DFT results

Compound  Space group  Case  Method  Remark  Result
(Zn, Ti)-codoped w-AlN with Zn on 25% and Ti on 25% of cation sites  -  cell and ions relaxed to zero stress, single Al24Zn12Ti12N48 SQS cell  r2SCAN+rVV10  -  average Born effective charge of Al perpendicular to the c axis 2.75 e; mean Z*_∥(Al), parallel to c 2.86 e; average Born effective charge of Zn perpendicular to the c axis 1.91 e; mean Z*_∥(Zn), parallel to c 2.07 e; average Born effective charge of Ti perpendicular to the c axis 3.55 e; mean Z*_∥(Ti), parallel to c 3.81 e
monoclinic Al7 Ga1 N8  Cm, monoclinic  interstitial chromium atom (Cr_i), alloy with an ordered atomic arrangement  r2SCAN with HSE06 band edges  a lower state may be missing; less sure for a partly filled d or f shell; an unsure finite-size correction; the host's gap may be too narrow  (3+/2+) thermodynamic transition level above the valence band edge 1.93 eV; (3+/2+) thermodynamic transition level below the conduction band edge 3.30 eV; (2+/+) thermodynamic transition level above the valence band edge 2.85 eV; (2+/+) thermodynamic transition level below the conduction band edge 2.38 eV
AlN, layered hexagonal, buckling suppressed by constraint, Cr dopant on 4.17% of cation sites  -  cell and ions relaxed to zero stress, single Al46Cr2N48 SQS cell  HSE06 on r2SCAN+rVV10 geometries  not checked against measurements  valence band edge relative to the wurtzite VBM, with levels aligned at the anions -0.35 eV; CBM relative to wurtzite CBM (aligned at the anions) -0.09 eV
hydroxylated monoclinic HfO2(-111), with 2.3 terminal OH and 2.3 bridging OH per nm²  -  reaction O-H* + SiMe3(OEt) → O-SiMe3* + EtOH (first ligand exchange), 1.31 nm² cell  r2SCAN+rVV10  other bonds change too  zero-point correction to the activation barrier (from an intermediate) -0.12 eV; ZPE correction to the transition state energy, referenced to the separated reactants -0.12 eV; zero-point correction to ΔE_rxn, from the separated reactants to the separated products 0.00 eV
amorphous HfO2/amorphous Al2O3 heterostructure  -  O atom (bonded to 3 Al at 1.78 to 1.91 Å; 5.5 Å into the amorphous Al2O3 from the interface) in a stack  r2SCAN ΔSCF on HSE06 geometries  atoms' shifts narrowly missed their lab check; one small model of the interface; the band offset between the layers probably has the wrong sign  O 1s BE shift (reference: mean peak position inside the amorphous HfO2 film) 0.92 eV
trigonal Al3 Cu2  P-3m1, trigonal  0.2 atomic percent excess copper  r2SCAN + transition-state theory with r2SCAN vibrations  this method missed its lab check on diffusion in compounds; a lower path may exist  local Arrhenius slope −k_B ∂ln D/∂(1/T) at 300 °C for net-transport, non-tracer D of Cu within the basal plane 1.54 eV; base-10 logarithm of the in-plane (basal) diffusion coefficient of Cu for net transport rather than tracer motion, in cm²/s, at 100 °C -21.8; base-10 logarithm of the in-plane (basal) diffusion coefficient of Cu for net transport rather than tracer motion, in cm²/s, at 300 °C -14.6; base-10 logarithm of the in-plane (basal) diffusion coefficient of Cu for net transport rather than tracer motion, in cm²/s, at 400 °C -12.6; frequency factor D_0 for net copper transport perpendicular to the c axis (not tracer diffusion) 0.09 cm²/s; activation volume for net-transport (non-tracer) diffusion of Cu in the basal plane 0.97 atomic volumes
layer of F adatoms on Si-terminated IrSi (011) (axes b < a < c)  -  surface cell area 1.57 nm²  r2SCAN+rVV10//rev-vdW-DF2  not checked against measurements  mean formation energy per adsorbate at 0.6 per nm², against F2(g) -4.63 eV; mean formation energy per adsorbate at 2.5 per nm², against F2(g) -4.61 eV; mean formation energy per adsorbate at 5.1 per nm², against F2(g) -4.53 eV
bare C54-TiSi2(001)  -  O atom (bonded to O, and to Si of the surface) of intact adsorbed O2, coverage 0.64 per nm²  PBEsol ΔSCF on r2SCAN+rVV10 geometries  not checked against measurements; the thin slab distorts; the surface is metastable, as it has a lower form; at best metastable, as a reacted form is lower  work-function-corrected O 1s binding energy shift vs. O with 2 bonded H neighbours in H2O vapour (Φ of the adsorbate-free surface added) -4.50 eV
InGaZnO4 in the R3m structure with 25% Be occupancy of the Zn positions (dopant density 3.1×10²¹ cm⁻³)  -  crystalline, Ga and Zn in distinct layers, ordered neutral dopants, lattice constants fixed at pristine r2SCAN values, SOC neglected  DFT-r2SCAN  not checked against measurements  doped-to-undoped conduction band velocity ratio at the filling level for one electron per dopant, corrected for supercell band folding 0.97; conduction-band spectral weight after unfolding, at the energy one electron per impurity atom would reach 95 %; contribution of beryllium orbitals to the conduction band at the hypothetical Fermi surface for one electron per dopant 0.7 %; host CB weight on the substitution site before doping (at E_F for one electron per dopant) 1.9 %
first transition state in the aqueous cleavage of the Si-O bond of Si(OSiH3)2(CH3)-OSiH3 (a cluster model of a low-k organosilicate) by water  -  3 further explicit waters, in pure water, associative path; at this point: Si-O forms and 2 H transfers  ωB97M-V/SMD//B3LYP-D4  -  Wiberg bond order between the central Si and the leaving O 0.66; intrinsic atomic orbital (IAO) charge on the Si center 1.76 e; IAO partial charge of the leaving oxygen atom -1.01 e; Wiberg bond index of the forming Si–O bond 0.47
1L MoS2 covered by amorphous HfO2  -  O dangling bond (backed by two Hf) (charge +1; 1.8 Å into the amorphous HfO2 from the interface; nearest its centre are O at 0.0 Å, O at 1.5 Å and Hf at 2.2 Å) in a stack  PBEsol on HSE06+D3(BJ) geometries  atoms' shifts narrowly missed their lab check; one small model of the interface  initial-state O 1s BE with the defect minus that without it, for one atom 0.0 Å from the defect center 1.73 eV; initial-state O 1s BE with the defect minus that without it, for one atom 1.5 Å from the defect center 2.52 eV; initial-state contribution to the defect-induced Hf 4f binding-energy shift ΔE_B, averaged over 2 atoms at a distance of 2.2 Å from the defect center 0.33 eV; initial-state O 1s BE with the defect minus that without it, for one atom 2.7 Å from the defect center 0.30 eV; initial-state contribution to the defect-induced O 1s binding-energy shift ΔE_B, averaged over 2 atoms at a distance of 2.8 Å from the defect center 0.20 eV; initial-state Hf 4f BE with the defect minus that without it, for one atom 3.2 Å from the defect center 0.33 eV
InGaZnO4 with an amorphous structure  -  O atom (bonded to 2 Ga and 1 Zn; 3.66 Å from the defect) at interstitial H (charge -1; as a hydroxyl; nearest metals Zn at 2.3 Å, In at 2.4 Å, Zn at 2.4 Å, Zn at 2.5 Å and Zn at 2.8 Å)  HSE06 on r2SCAN geometries  such values missed their lab check; a learned potential made the glass; it may ionize in a larger cell; metals trap two of the electrons, and in HSE06 such forms are almost never as stable as charge +1; includes a lasting rearrangement of the glass  ¹⁷O quadrupolar coupling constant C_Q 4.87 MHz
the gas-phase dissociation CH2FCN → CH2FC + N  -  parent molecule: fluoroacetonitrile  B2GP-PLYP-D3(BJ)//ωB97X-D3(BJ)  not checked against measurements  energy required to break the bond at T = 0 K 8.96 eV
SiOCH, modeled as methylated amorphous SiO2 with 2.8 Si-CH3 and 1.4 OH per nm²  -  reaction O-H* + Ru(tmm)(CO)3 → O-Ru(CO)3(tmm·H)* (Ru(tmm)(CO)3 = tricarbonyl(trimethylenemethane)ruthenium) at a full inhibitor layer of bis(dimethylamino)dimethylsilane (bound by SiMe2(NMe2)2 + H* → SiC4H12N* + C2H7N; 0.7 per nm²), 1.45 nm² supercell  rev-vdW-DF2//r2SCAN+rVV10  not checked against measurements; one patch of a glass that a learned potential made; the slab may have a lower form  ΔE_TS (vs. separated reactants) 1.34 eV; reaction barrier from the adsorbed state 1.87 eV; increase in TS energy caused by the inhibitor, relative to the uninhibited surface, each at its best site 0.87 eV; ΔE_r for forming the adsorbed products from the non-interacting reactants 0.49 eV
In2O3 with an amorphous structure  -  O atom (bonded to 3 In at 2.07 to 2.16 Å), quenched sample no. 2, free of defects  LAK on r2SCAN geometries  such values missed their lab check; a learned potential made the glass  ¹⁷O quadrupolar coupling constant C_Q 3.46 MHz
gas-phase dissociative ionization e⁻ + Ti(NEt2)2 → Ti(NEt2)⁺ (rearranged) + NEt2 + 2 e⁻  -  -  ωB97M-V//ωB97X-D3(BJ)  not checked against measurements  thermodynamic threshold energy at 0 K 8.93 eV
intermediate in the aqueous cleavage of the Nb-N bond of NbO(OH)2-NHNbO(OH)2 (a cluster model of the oxidised surface of a nitride of Nb) by HF with H3O⁺  -  3 further explicit waters, etchant at 1 mol/L, its parts already together, a path on which the metal first binds the new group; at this point: with the bond whole and a new group other than water on the metal  B3LYP-D4/C-PCM  -  niobium–nitrogen separation along the bond to the leaving group 2.202 Å; Nb–F distance to the incoming group 1.935 Å; bond angle between the newly attached and departing groups 150 deg
clean (110) surface of tungsten  -  bis(dimethylamino)dimethylsilane adsorbed, 1.13 nm² supercell  transition-state theory on rev-vdW-DF2//r2SCAN+rVV10  this method missed its lab check on desorption  E_a(molecular desorption, 250 °C) in the Arrhenius rate law 1.53 eV; log10 of the rate constant for non-dissociative desorption in s⁻¹ at 150 °C 2.7; log10 of the rate constant for non-dissociative desorption in s⁻¹ at 250 °C 6.2; log10 of the rate constant for non-dissociative desorption in s⁻¹ at 350 °C 8.5; log10 of the rate constant for non-dissociative desorption in s⁻¹ at 450 °C 10.2
amorphous HfF4 model  -  ligand transfer F* + Hhfac → hfac* + HF, which hands hfac to a top Hf atom (originally bonded to 6 F), 1.39 nm² surface cell  r2SCAN+rVV10  one site of one small amorphous model; the product has a lower form  change in zero-point energy from the separated reactants to the separated products -0.11 eV
formation of the SbO⁻ product ion from gas-phase SbO(OH)⁻ by OH loss  -  -  ωB97M-V//ωB97X-D3(BJ)  not checked against measurements  dissociation energy (T = 0 K) 3.48 eV
homoepitaxial Al adatom on fcc Al(311)  -  bulk-truncated surface  RPBE + transition-state theory with r2SCAN vibrations  the same calculation in r2SCAN missed its lab check; a lower path may exist; no saddle was resolved above the path's highest minimum; the saddle point is unconfirmed  log10[D_d (cm²/s)] across [0-11] at T = 300 °C -7.3; log₁₀(δD_s,⊥ / cm³ s⁻¹) at 100 °C, perpendicular to [0-11] -21.3; log₁₀(δD_s,⊥ / cm³ s⁻¹) at 300 °C, perpendicular to [0-11] -17.2; log₁₀(δD_s,⊥ / cm³ s⁻¹) at 400 °C, perpendicular to [0-11] -16.1
a parallel bilayer of CdI2-type ZnCl2 on H-MoTe2 sliding from AbA BcA to AbA CaB stacking  -  sites lettered from the bottom, anions in capitals, strained to a common lattice  HSE06-D3(BJ) on r2SCAN+rVV10 geometries  not checked against measurements  change in the electrostatic potential jump, upper minus lower vacuum 15.6 mV; switchable out-of-plane polarization P_2D (half the absolute change in dipole per area) 0.069 pC/m
CH3CH2CH2CH3 adsorbed on the Ni(111) surface  -  -  r2SCAN+rVV10//rev-vdW-DF2  the same calculation in rev-vdW-DF2 missed its lab check on binding energies  Gibbs free energy change on adsorption (harmonic) at 200 °C and 10 Pa 0.53 eV; Gibbs free energy change on adsorption (harmonic) at 300 °C and 10 Pa 0.75 eV; Gibbs free energy change on adsorption (harmonic) at 400 °C and 10 Pa 0.98 eV
orthorhombic B6 Ca3 Rh8  Fmmm, orthorhombic  crystal structure from r²SCAN, cell edges a, b, c in order of increasing length  DFT-HSE06  -  resistivity–mean free path product for transport along a, constant-λ approximation 21.5 ×10⁻¹⁶ Ω m²; resistivity–mean free path product for transport along b, constant-λ approximation 27.7 ×10⁻¹⁶ Ω m²; ρ₀λ product along c (constant mean free path approximation) 27.7 ×10⁻¹⁶ Ω m²; resistivity scaling figure of merit ρλ (constant-λ approximation, from orientation-averaged σ) 25.2 ×10⁻¹⁶ Ω m²
4H-SiC  P6_3mc, hexagonal  interstitial hydrogen atom neighboring an interstitial oxygen atom (H_i–O_i), 4H polytype, charge +1, on the C site with 4 Si at 1.88 to 1.90 Å, atom: C with 1 H at 1.09 Å, 1 O at 1.42 Å and 2 Si at 1.83 to 1.84 Å, 1.1 Å from the defect  DFT-r2SCAN  -  C Bader charge q (ground state) -0.83 e; Δq_Bader(C) relative to the pristine bulk 1.90 e
2H-WSe2  -  substitutional rhodium on the tungsten site (Rh_W), at the chemical-potential limit giving the lowest formation energy, Δμ(Rh) = -0.5 eV, Δμ(W) = -0.76 eV (elemental references)  r2SCAN+rVV10 with HSE06 band edges  not checked against measurements  formation energy E_f of the defect with charge +2 for a Fermi level at the top of the valence band 2.05 eV; formation energy E_f of the defect with charge +1 for a Fermi level at the top of the valence band 2.03 eV; formation energy E_f of the defect with charge 0 for a Fermi level at the top of the valence band 2.58 eV; formation energy E_f of the defect with charge -1 for a Fermi level at the top of the valence band 3.40 eV; formation energy E_f of the defect with charge -2 for a Fermi level at the top of the valence band 4.78 eV; formation energy for E_F in the middle of the band gap 2.58 eV
single Al adatom on the Ir(111) surface  -  -  r2SCAN+rVV10  -  adatom–Ir bond length (shortest) at the most stable site 2.43 Å; z_ad − z_top(clean) at the lowest-energy site 1.83 Å; Bader charge at the lowest-energy site 1.48 e; absolute value of the Hirshfeld-projected spin moment on the adatom, most stable site 0.00 μB; E(hcp) − E(fcc) -0.121 eV
bare Ru(0001)  -  reaction CF3C2H4SH → C3H4F3S* + H* (by C-H scission), 1.01 nm² cell  RPBE//r2SCAN+rVV10  r2SCAN+rVV10 missed its lab check on barriers  reaction barrier from the adsorbed state 0.82 eV; ΔE_TS (vs. separated reactants) 0.26 eV
bulk MgF2  P42/mnm  etch reaction MgF2(s) + 2 HNMe2(g) → Mg(NMe2)2(g) + 2 HF(g)  rev-vdW-DF2//r2SCAN+rVV10  only r2SCAN+rVV10 has a lab check's verdict  overall reaction energy, normalized per atom removed 6.63 eV
gaseous IrCp(cod)  -  name: (1,5-cyclooctadiene)(cyclopentadienyl)iridium  ωB97M-V without VV10//ωB97X-D3(BJ)  not checked against measurements  rotationally averaged electronic polarisability in the static limit 25.7 Å3
tetragonal As2 La1 Ru2  I4/mmm, tetragonal  r2SCAN-relaxed structure  DFT-HSE06  -  Sharvin conductance per unit area through the (001) plane 0.638 ×10¹⁵ S/m²; Sharvin conductance per unit area through the (100) plane 0.384 ×10¹⁵ S/m²; Sharvin conductance per unit area through the (110) plane 0.372 ×10¹⁵ S/m²; Sharvin conductance per unit area through the (101) plane 0.437 ×10¹⁵ S/m²; Sharvin conductance per unit area through the (111) plane 0.408 ×10¹⁵ S/m²
interstitially incorporated Al in amorphous SnO2  -  charge state q = +3, arithmetic mean over cells  DD-PBE0 on r2SCAN geometries  not checked against measurements; a learned potential made the glass; a lower path may be missing  barrier for 10 Å migration out of its deepest site 3.00 eV